{"formula": "rhombohedral ScInF6", "sg": "No. 148", "xc": "r2SCAN+rVV10, averaged at 300 K", "direction-averaged hole mass [m_0]": 9.88}
{"formula": "monoclinic Mg3Nb2O8", "sg": "No. 12", "xc": "the Bethe-Salpeter equation for an X-ray absorption spectrum (on r2SCAN's bands)", "remark": "at one of O's 3 sites", "BSE-calculated cross-section σ at the first peak of the oxygen K-edge NEXAFS spectrum [Mb]": 1.47}
{"formula": "chalcopyrite In0.5Ga0.5P", "xc": "HSE", "heat of formation [eV atom⁻¹]": -0.4}
{"formula": "rhombohedral Sr2Rh3Zn", "sg": "No. 166", "xc": "Meep, on r2SCAN", "dense-line contrast of the mask [%]": 94.5, "two-pitch best-focus delta of the mask [nm]": 11.4}
{"formula": "orthorhombic ScFeGe2", "sg": "No. 55", "xc": "r²SCAN", "max. atomic moment [Bohr magnetons]": 2.39, "saturation magnetization [T]": 0.00, "magnitude of the spin polarization at the Fermi level [%]": 0.00, "energy by which FM order is favored over the best competing order [meV per magnetic atom]": -33}
{"formula": "BaSrMn2O6", "sg": "P63/mmc", "xc": "r2SCAN+U", "crystallographic density D_x [g cm⁻³]": 5.86, "energy above the convex hull of competing phases [meV per atom]": 2}
{"formula": "monoclinic SrHf4S8", "sg": "No. 12", "xc": "r2SCAN+rVV10", "V/N [Å3/atom]": 25}
{"formula": "HfSi2O6", "sg": "C2/c", "case": "wavelength: 248, thickness: 2000, diameter: 80, bias: 5, gap: HSE06, bands: semilocal, hole mobility: 29", "xc": "a photodiode's simulation (drift-diffusion from r2SCAN and HSE06, with an input set by hand)", "remark": "with an input set by hand; for evenly absorbed light, since the calculation absorbs none", "photodiode 3 dB bandwidth [GHz]": 0.44, "saturation photocurrent density [A/cm²]": 108.3}
{"formula": "Rb3Au3Sb2", "sg": "R-3m", "xc": "r²SCAN", "shear modulus G [GPa]": 8, "elastic modulus (E) [GPa]": 21}
{"formula": "monoclinic HfTi5C3", "sg": "No. 12", "xc": "r²SCAN", "principal plasma energy ratio ħω_p,mid/ħω_p,max": 0.91, "fraction of incident solar radiation absorbed by a flat surface [%]": 51, "daylight transmittance at a film thickness of 10 nm [%]": 31, "plasmonic figure of merit −ε′/ε″ at 633 nm": 0.00, "R at 633 nm [%]": 41, "reflectivity difference ΔR between polarisations at λ = 633 nm [points]": 14}
{"formula": "trigonal BaMgO2", "sg": "No. 152", "xc": "r²SCAN", "crystallographic density D_x [g cm⁻³]": 4.74, "energy above the convex hull of competing phases [meV per atom]": 55, "cohesive energy E_c [eV atom⁻¹]": 5.17}
{"formula": "stannite-type CuZn2GaS4", "xc": "r²SCAN", "shear modulus G [GPa]": 37, "elastic modulus (E) [GPa]": 97}
{"formula": "cubic ordered AlSb0.125As0.875", "sg": "No. 216", "case": "temperature: 300, mass of: Sb, mass: 74.9", "xc": "Boltzmann equation in r2SCAN, with Sb's mass set to 74.9", "four-phonon contribution to the total scattering rate of heat-carrying phonons at room temperature with one element's mass modified (BTE, r2SCAN) [%]": 14.0, "mean free path above which phonons carry half of the heat at room temperature (Boltzmann transport equation, r²SCAN, altered mass for one element) [nm]": 428.2, "BTE-calculated LTC along the a axis at room temperature using r2SCAN with one element assigned a different mass [W m⁻¹ K⁻¹]": 70.91, "κ_l,b (300 K, BTE, r2SCAN, mass substitution on one element) [W m⁻¹ K⁻¹]": 70.91, "c-axis lattice thermal conductivity at room temperature from the Boltzmann transport equation in r2SCAN with the atomic mass of one element altered [W m⁻¹ K⁻¹]": 70.91}
{"formula": "orthorhombic Ca3AlSb3", "sg": "No. 62", "xc": "HSE06, with r2SCAN's spin-orbit correction", "calculated band gap energy E_g of the photodiode material [eV]": 0.63}
{"formula": "A-site-ordered perovskite YbCu3Mn4O12", "xc": "r2SCAN+U", "heat of formation [eV atom⁻¹]": -1.8}
{"formula": "Zn4SeS3", "sg": "R3m", "xc": "r²SCAN", "total magnetic moment per atom [μ_B/atom]": 0.0}
{"formula": "Ag2GeO3", "sg": "P212121", "xc": "strained cells' levels (r2SCAN, without spin-orbit coupling)", "conduction-band deformation potential [eV]": 4.2}
{"formula": "tetragonal Cd3BeO4", "sg": "No. 121", "xc": "r²SCAN", "V/N [Å3/atom]": 13}
{"formula": "monoclinic Sc2Mo", "sg": "No. 12", "xc": "r2SCAN, from the Fermi surface", "average plasma frequency ω_p [eV]": 2.49}
{"formula": "tetragonal LiZnPS4 (lithium zinc thiophosphate)", "sg": "No. 82", "xc": "r2SCAN+rVV10", "K_0 [GPa]": 36}
{"formula": "orthorhombic Sc2HfO5", "sg": "No. 63", "xc": "DD-r2SCANH with spin-orbit coupling", "calculated band gap [eV]": 7.7}
{"formula": "hexagonal CaY4Si3O13", "sg": "No. 173", "xc": "Boltzmann equation in r2SCAN", "wave-like tunneling fraction of the lattice thermal conductivity at room temperature from the Boltzmann transport equation with r2SCAN [%]": 46.81, "κ_L anisotropy (max/min) at room temperature from the r²SCAN phonon BTE": 1.23, "300 K lattice thermal conductivity (LTC) in the lowest-κ direction from r2SCAN Boltzmann transport calculations [W m⁻¹ K⁻¹]": 1.44, "mean relative phonon linewidth at room temperature (BTE, r2SCAN) [%]": 3.75, "avg. lattice thermal conductivity (LTC) at room temperature with the r2SCAN meta-GGA [W m⁻¹ K⁻¹]": 1.55}
{"formula": "monoclinic Cd2V2O7 (cadmium pyrovanadate)", "sg": "No. 12", "xc": "HSE", "ε_s": 12}
{"formula": "monoclinic Pb2MoO5 (dilead molybdate)", "sg": "No. 12", "case": "(001) facet", "xc": "r²SCAN", "surface energy per unit area [J m⁻²]": 0.4}